La$_2$Ni$_7$ [P6$_3$/mmc] by r2SCAN meta-GGA => La 5d electron count per atom (filled states) 2.6, barycentre of the filled part of the La 5d band referenced to the Fermi energy -2.85 eV, La 4f electron count per atom (filled states) 0.3, barycentre of the filled part of the La 4f band referenced to the Fermi energy -1.86 eV, Ni 3d electron count per atom (filled states) 8.8, barycentre of the filled part of the Ni 3d band referenced to the Fermi energy -1.87 eV
V4Ni5 [I4/mmm] by r2SCAN meta-GGA => V 3d electron count per atom (filled states) 4.0, barycentre of the filled part of the V 3d band referenced to the Fermi energy -2.09 eV, Ni 3d electron count per atom (filled states) 8.8, barycentre of the filled part of the Ni 3d band referenced to the Fermi energy -2.39 eV
ordered Hf$_{0.5}$Zr$_{1.5}$Si [Fmm2] by r2SCAN meta-GGA => Hf 5d electron count per atom (filled states) 3.1, barycentre of the filled part of the Hf 5d band referenced to the Fermi energy -1.52 eV, Zr 4d electron count per atom (filled states) 3.1, barycentre of the filled part of the Zr 4d band referenced to the Fermi energy -1.49 eV, Si 3p electron count per atom (filled states) 3.0, barycentre of the filled part of the Si 3p band referenced to the Fermi energy -2.96 eV
SrCuZn(PO$_4$)$_2$ [P$\bar{1}$] by r²SCAN+U => Cu 3d electron count per atom (filled states) 9.2, DOS-weighted average of E − E$_{VBM}$ over occupied Cu 3d states -3.14 eV, Zn 3d electron count per atom (filled states) 9.9, DOS-weighted average of E − E$_{VBM}$ over occupied Zn 3d states -4.35 eV, P 3p electron count per atom (filled states) 1.0, DOS-weighted average of E − E$_{VBM}$ over occupied P 3p states -5.12 eV